Formula, Space group, Case, Method, Result
triclinic Hf₄TaNbSe₆Te₆, P1, -, BEEF-vdW, N(E) within ~0.4 eV of E_F 0.427 states/eV per atom
LaTiGe3, P63/mmc, "neutral Ge vacancy, 30-atom cell", r2SCAN, N(E) within ~0.4 eV of E_F 0.383 states/eV per atom
TaWS2Se2, P3m1, "neutral Ta vacancy, 24-atom cell", TM, N(E) within ~0.4 eV of E_F 0.262 states/eV per atom
orthorhombic Hf₂Ta₂C₃N, Pmmm, "neutral N on the C site (N_C) (next to 2 Hf and 4 Ta), 32 atoms/cell", HSE06, N(E) within ~0.4 eV of E_F 0.208 states/eV per atom
tetragonal BaRh₂Zn₂, I4/mmm, -, BEEF-vdW, N(E) within ~0.4 eV of E_F 0.510 states/eV per atom
rhombohedral GeSi₁₅, R3, "P-for-Si substitution (P_Si) (site 5 of 7), substitution level 1/30", r²SCAN-L, N(E) within ~0.4 eV of E_F 0.189 states/eV per atom
Ba3Ga2Al3, P63/mmc, -, r2SCAN, N(E) within ~0.4 eV of E_F 0.405 states/eV per atom
tetragonal Mg₂NbIn, P4/mmm, "Cd-for-In substitution (Cd_In), substitution level 1/8", r2SCAN, N(E) within ~0.4 eV of E_F 0.377 states/eV per atom
hexagonal Ta₂S₃, P6₃22, "Hf-for-Ta substitution (Hf_Ta) (site 1 of 3), substitution level 1/24", r²SCAN+SOC, N(E) within ~0.4 eV of E_F 0.437 states/eV per atom
cubic Hf₃ZrCN₃, Pm-3m, "Cl-for-N substitution (Cl_N), substitution level 1/12", PBEsol, N(E) within ~0.4 eV of E_F 0.278 states/eV per atom
tetragonal Y₂TiInN, P4/mmm, "vanadium-for-Ti substitution, 25% V-doped", LDA, N(E) within ~0.4 eV of E_F 0.755 states/eV per atom; degree of spin polarisation around E_F -0.30 %; net spin magnetization integrated over the cell 4.26 Bohr magnetons; highest spin magnetic moment among all atomic sites 1.547 Bohr magnetons
CaNi2O5, Pmmn, "Cu substituting for Ni, 1 in 8", HISS, N(E) within ~0.4 eV of E_F 0.000 states/eV per atom; net spin magnetization integrated over the cell 7 Bohr magnetons; highest spin magnetic moment among all atomic sites 0.860 Bohr magnetons